DFT results

GAM predicts that Cd4ZnHgSe6 (cadmium zinc mercury selenide) (space group #1) (remark: doubtful: the gap is so narrow that the bands may be inverted) has a hole mass (harmonic mean over directions) of 0.101 m_e.

PBEsol gives NaBaAs (space group P4/nmm) (remark: without LO-TO splitting) a top optical phonon of 194 cm-1.

r²SCAN gives Ta4CSb2P (space group P-3m1) a volume of 17 Å³/atom.

PBEsol predicts that B3PAsSb (space group #8) (-0.8% uniaxial strain along [100]) has a volume of 14 Å³/atom.